B1 hafnium(IV) carbide / r2SCAN / magnetization M 0.00 μB per atom
orthorhombic H7KV2 (No. 38) / a test of r2SCAN's magnetic order (no splitting calculated) / average altermagnetic spin splitting (HSE06) 0.000 eV